Calculated properties

InZnBr3 in P1, #1, neutral Zn_In defect (site 2 of 2), 30-atom cell, from the pure elements | HSE (remark: doubtful: it includes the strain energy of another functional's geometry) | E_f 1.3 eV
4H-metallic silver(11-20) surface, 8.6 Å film | SCAN+rVV10 (remark: doubtful) | D(E) averaged from about 0.2 eV below to about 0.2 eV above E_F 0.138 states/eV per atom